Computed values

1. CdHgZnS3 in P3m1: DFT (PBE) formation enthalpy -0.52 eV per atom
2. PtSe2, neutral Pt vacancy in a sheet, 36-atom cell: DFT (PBE) thickness between the outermost atoms 3.673 Å, average outward relaxation of the first-neighbor shell around the defect -0.093 Å, maximum host-atom displacement 0.653 Å